Computed values

Within MACE-MPA-0 (machine-learned potential), neutral Vac$_\text{Y}$ in hexagonal AgYO$_2$ (P6$_3$/mmc, no. 194) (32-atom cell, μ$_i$ = μ$_i$(pure element)) is found to have an E$_{form}$ of 11.75 eV.

Neutral Vac$_\text{K}$ in orthorhombic KNbO$_3$ (Amm2, no. 38) (30-atom cell, μ$_i$ = μ$_i$(pure element)) was studied in MACE-MPA-0 (machine-learned potential), where its E$_{form}$ equals 3.67 eV.